DFT results

We ran r2SCAN+rVV10 on a Cl atom (bonded to 3 Ru of the surface) of reacted BCl3 (split into BCl2 (on Ru) and Cl (on Ru)) on Ru(0001) (clean surface) (surface coverage 0.99 nm⁻²) (remark: other products may be lower) and found that its shortest bond length Cl-Ru (to the surface) is 2.46 Å, its longest bond length Cl-Ru (to the surface) is 2.49 Å and its height above the adsorbate-free surface's top heavy atom is 1.9 Å.